With r²SCAN, we obtain for the 15 non-hydroxyl O atoms (those within 4 Å of the defect) at interstitial H (charge +1; as a hydroxyl; nearest metals Zn at 2.3 Å, Zn at 2.4 Å, Ga at 2.8 Å, Zn at 3.1 Å and Ga at 3.2 Å) in amorphous In-Ga-Zn-O (In:Ga:Zn = 1:1:2) (remark: not checked against measurements; a learned potential made the glass; without the cell's charged background, about 0.2 eV higher per unit of positive charge) a mean initial-state ΔE_B(O 1s) relative to the same atoms with no defect of 0.16 eV.

With PW6B95-D3(BJ)//ωB97X-D3(BJ), we obtain for the gas-phase insertion HfI4 + SiHCl → Hf(SiHClI)I3 (remark: the same calculation in ωB97M-V missed its lab check on transition metals' reaction enthalpies; the bond is only partly broken in the product) an enthalpy of reaction at 298 K of -115.7 kJ mol⁻¹.

Calculations on GaN with dual cation substitution by Ca (8.33%) and Hf (8.33%) in the layered-hexagonal (h-BN-type) phase, layers held planar (lattice-matched in plane to wurtzite (0001), biaxially strained by +2%, one SQS supercell (Ga40Ca4Hf4N48)) with HSE06 on r2SCAN+rVV10 geometries (remark: this method missed its lab check) yield a calculated E_g (counting any defect levels) of 2.52 eV.

Calculations on gaseous SiF4(NHMe2) (name: (dimethylamine)tetrafluorosilicon) with G0W0@ωB97X-D3(BJ)//ωB97X-D3(BJ) yield an E_B of occupied level 13 (numbered from the HOMO, degenerate levels grouped) of 18.6 eV and an E_B of occupied level 14 (numbered from the HOMO, degenerate levels grouped) of 19.8 eV.